Computed values

At the PET-OMAD-S (machine-learned potential) level, a neutral N vacancy (next to 6 Nb) in TaNbCN (space group P3m1) (32-atom cell, from the pure elements) shows a formation energy of 1.33 eV.